According to r2SCAN hyperfine tensors in a cluster-correlation expansion, the NV⁻ center in diamond with Si at the back site under (+0.5, +0.5, 0)% strain (0.555% ¹³C, 10% ²⁹Si) has a T2* of 3.07 µs and a T2,echo of 1.78 ms.